Calculated properties

formula; space group; system; method; remark; result
cation-codoped polar orthorhombic HfO2 containing Sc (12.5% of cation sites) and W (6.25% of cation sites); -; cell and ions relaxed to zero stress, single Hf26Sc4W2O64 SQS cell; r2SCAN+rVV10; -; "mean strain-clamped static permittivity, electronic plus ionic 22.5; static dielectric constant for E ∥ a (long axis), clamped cell 19.3; ε_22(0), electronic plus ionic, at fixed strain 24.7; static dielectric tensor component ε_33 at fixed strain, with 3 along the polar axis c 23.4"
amorphous Si3N4 with 4.3 F and 4.3 NH per nm²; -; "surface Si atom (bonded to 4 N, and to N of the adsorbate; 1.5 Å below the adsorbate-free surface's top heavy atom) beside intact adsorbed HNMe2, coverage 0.86 per nm²"; r2SCAN on r2SCAN+rVV10 geometries; "one small patch, and a learned potential made the glass; the surface is metastable, as it has a lower form"; "atoms-in-molecules (AIM) charge on Si in the ground state 3.05 e; Bader charge on core-ionised Si, counting the hole's positive charge 2.84 e"
ZrHfO4; No. 7; yttrium–lanthanum complex (Y_Hf–La_Zr), ordered phase of the alloy, minimum-energy defect configuration at each q; DD-r2SCAN; not checked against measurements; "relaxation volume of the defect with charge 0 20.7 Å^3; rate of change of formation energy with (001) in-plane biaxial tensile strain at charge 0 -327 meV/%; dE_f/dε (uniaxial stress ∥ [100], tensile ε > 0, q = 0) -103 meV/%"
GaInZnO4; No. 160; substitutional strontium impurity at the indium site, ordered structure, -1 charge state; r²SCAN; -; Sr off-site displacement Δr 0.00 angstrom
SiH3Cl(ads) on TiSi2(111) (C54 phase, Si-terminated, precovered with N(CH3)2 at 3.7 × 10¹⁴ cm⁻²); -; periodic surface cell of 1.36 square nanometres; RPBE//rev-vdW-DF2; "the same calculation in rev-vdW-DF2 missed its lab check on clean surfaces; an adsorbed state may be short-lived; it may split as it lands; a pose with a barely broken bond is lower"; adsorption energy relative to that on the clean surface (positive = destabilized) 0.04 eV
gas-phase ion-pair formation e⁻ + SiH2(NMe2) → SiH2⁻ + NMe2⁺ (rearranged) + e⁻; -; -; PBE0-D3(BJ)//ωB97X-D3(BJ); not checked against measurements; thermodynamic threshold (T = 0 K) 7.72 eV
the reaction CHCC* → CHC* + C* on Al-terminated NiAl(100); -; -; harmonic transition-state theory on r2SCAN+rVV10//rev-vdW-DF2; "the same calculation in rev-vdW-DF2 missed its lab check on barriers; a much lower path may exist"; "lg(k_fwd/s⁻¹) at 200 °C -9.3; lg(k_fwd/s⁻¹) at 300 °C -5.4; lg(k_fwd/s⁻¹) at 400 °C -2.6; log₁₀(k_−1/s⁻¹), reverse step, per site with θ = 1 for each reacting adsorbate, T = 300 °C -7.4"
a free-standing (001) film of 6 cation layers cut from monoclinic (P21/c) ZrO2; -; 2×1 cell, bare, doped with 2 Gd for Zr and 1 O vacancy per 54 Å² cell, dopants in the outermost cation layer; LDA on r2SCAN+rVV10 geometries; not checked against measurements; "solution energy relative to bixbyite Gd2O3 and monoclinic ZrO2 -0.323 eV per Gd; E_vac offset change vs. undoped film (dopant-side face − far face) -1.14 eV"
bare wurtzite ZnO(10-10); -; "F atom (in F5W; bonded to W; F-W 1.87 Å) of the adsorbed product of the step WF6 → WF5* + F*, coverage 0.75 per nm²"; r2SCAN on r2SCAN+rVV10 geometries; the product may have lower forms; atoms-in-molecules (AIM) charge on F in the ground state -0.60 e
thermal ALD of CuAl on Al/Cu-terminated η2-CuAl(001) (axes b < c < a) from Cu(P(CH3)3)(acac), then Al(C2H5)3; -; doses: 10 Pa for 2 s then 100 Pa for 10 s, with 5 s purges, acac: acetylacetonate; a mean-field microkinetic model on optB88-vdW//rev-vdW-DF2 (worse than guessing on published processes); "this model missed its lab check; growth from the precursor alone may be false; the model has no sink for the precursor's carbon, so any that stays limits growth; saturation is unsure, as dense layers rebuild the surface; no growth of CuAl, with solid Al2O3 favoured; that may be false, as this functional puts deposition too far uphill"; "net Al GPC at 100 °C 0.00 atoms/nm²; net Cu GPC at 100 °C 0.00 atoms/nm²"
reaction BH3* + F* → BH2* + HF* on Mo(321) precovered with 10.8 F per nm²; -; periodic surface cell of 1.11 square nanometres; r2SCAN+rVV10//rev-vdW-DF2; "not checked against measurements; the layer rearranges into a higher form than its reference, and a lower one may exist"; energy change of the surface reaction, each species adsorbed on its own 0.84 eV
SiH3(NMe2) adsorbed on bare Ni(100); -; coverage 1.04 per nm², reacted: split into SiC2H6N (on Ni) and 3 × H (on Ni), 3 Si-H bonds opened; r2SCAN+rVV10; -; "shortest bond from adsorbate Si to surface Ni 2.21 angstrom; shortest bond from adsorbate H to surface Ni 1.77 angstrom"
amorphous InGaZnO_x (In/Ga/Zn molar ratio 2/3/1); -; O atom (bonded to 2 In, 1 Ga and 1 Zn at 1.90 to 2.40 Å), non-defective cell, melt-quench realization 8; r²SCAN; "such values missed their lab check; a learned potential made the glass"; "¹⁷O QCC (C_Q) 3.85 MHz; EFG asymmetry parameter η 0.86"
the reaction Pt(MeCp)(CH3)2* → Pt(CH3)2* + (MeCp)* on Pt(111); -; -; harmonic transition-state theory on rev-vdW-DF2; "this method missed its lab check on barriers; an adsorbate's ring lies on the surface, and has nearly left its metal"; "lg(k_fwd/s⁻¹) at 200 °C 10.3; lg(k_fwd/s⁻¹) at 300 °C 10.9; lg(k_fwd/s⁻¹) at 400 °C 11.3"
wurtzite GaN; -; lithium–germanium complex (Li_Ga–Ge_Ga), charge -1, atom: Li with 4 N at 2.01 to 2.09 Å, part of the defect; HSE06 ΔSCF on r2SCAN geometries; such values missed their lab check, which had only other elements; Li 1s binding energy minus that of lithium substituting for gallium in charge state -2 0.53 eV
polar orthorhombic (Pca21) ZrO2 with Sr on 6.25% of the cation sites and W on 6.25% of the cation sites; -; stress-free, one quasi-random Zr28Sr2W2O64 cell, single domain, axis 1 the long one and 3 along the polarization as counted from fluorite; HSE06; not checked against measurements; "stiffness coefficient C44 73 GPa; stiffness coefficient C55 54 GPa; stiffness coefficient C66 88 GPa"
fluorinated MgO(111), with 13.1 F per nm²; -; reaction Mg* + F* + SiCl4(g) → MgCl* + SiFCl3(g) at a top Mg atom (originally bonded to 3 O and 3 F), 1.22 nm² cell; HSE06-D3(BJ)//r2SCAN+rVV10; not checked against measurements; reaction energy of ligand uptake 0.07 eV
O vacancy in amorphous In-Ga-Sn-Zn oxide (In:Ga:Sn:Zn = 2:1:1:2); -; Fermi level at the conduction band edge, relative to ½O2; HSE06; "a learned potential made the glass; not checked against measurements"; σ(E_f) over sites, q = +2 0.73 eV
2×1 reconstruction of the clean Si(001) surface; -; reaction H2S(g) → SH* + H* (dissociative adsorption) at facing atoms of two dimer rows (bare Si and bare Si), 2.36 nm² simulation cell; rev-vdW-DF2//r2SCAN+rVV10; not checked against measurements; ΔE_ads before reaction (negative if bound) -0.92 eV
wurtzite Al0.67Sc0.33N(0001) sandwiched between short-circuited Ru(0001) electrodes; -; 8 cation planes thick, ordered alloy with zigzag chains of the rarer cation, hcp Ru strained to fit the film, abrupt single-domain model, with 1/3 N added for each outermost cation at its top interface, polarized away from the top interface, planes counted from the interface that the polarization points away from; r2SCAN+rVV10; not checked against measurements; "out-of-plane polar displacement of cations relative to anions in cation layer 1 0.47 angstrom; out-of-plane polar displacement of cations relative to anions in cation layer 2 0.49 angstrom; out-of-plane polar displacement of cations relative to anions in cation layer 3 0.49 angstrom; out-of-plane polar displacement of cations relative to anions in cation layer 4 0.50 angstrom; out-of-plane polar displacement of cations relative to anions in cation layer 5 0.50 angstrom; out-of-plane polar displacement of cations relative to anions in cation layer 6 0.49 angstrom"
MgZn3Se4; P-43m; Si on Se's site, an ordered alloy; r²SCAN; the spin is unsure; local magnetic moment on the Si atom in charge state -1, within its PAW sphere 0.21 Bohr magnetons
aqueous cleavage of the Si-N bond of Si(NH2)(OH)2-NH2 (a cluster model of silicon nitride) by the HO2⁻ anion with its O-O bond intact; -; 3 additional explicit water molecules, 1 M etchant, associative mechanism; ωB97M-V/SMD//B3LYP-D4; this method missed its lab check; E_elec(PC) rel. to isolated reactants -94.0 kJ/mol
the aqueous cleavage of the Si-O bond of Si(CH3)(OH)2-OSiH3 (a cluster model of a low-k organosilicate) by H2O2 (keeping its O-O bond); -; 3 further explicit waters, etchant at 1 mol/L, associative path; ωB97M-V/SMD//B3LYP-D4; this method missed its lab check; "E_el(reactant complex) − E_el(separated reactants) -43.6 kJ/mol; electronic energy ΔE of transition state 1 (2 hydrogen transfers and Si–O bond formation) referenced to the free reactants 32.6 kJ/mol; electronic energy of the first intermediate (adduct) relative to the separated reactants 32.7 kJ/mol; electronic energy of the hydrogen-transfer transition state (TS2) referenced to the infinitely separated reactants 37.8 kJ/mol; electronic energy ΔE of intermediate 2 (adduct) referenced to the free reactants 24.0 kJ/mol; electronic energy change from the separated reactants to transition state 3 (Si-O bond dissociation) 26.6 kJ/mol"
amorphous Ga-Zn mixed oxide with a molar Ga-to-Zn ratio of 1:1; -; "Ga atom (neighbours O at 1.82, 1.87, 1.88, 2.08 and 2.28 Å; nearest metal Zn at 2.90 Å; 2.42 Å from the defect) at interstitial H (charge +1; as a hydroxyl; nearest metals Zn at 2.4 Å, Ga at 2.4 Å, Zn at 2.4 Å, Ga at 2.6 Å and Zn at 3.0 Å)"; LAK ΔSCF on r2SCAN geometries; "not checked against measurements; a learned potential made the glass; without the cell's charged background, about 0.2 eV higher per unit of positive charge"; gallium 2p core-level binding energy minus its mean value in the film without defects 0.80 eV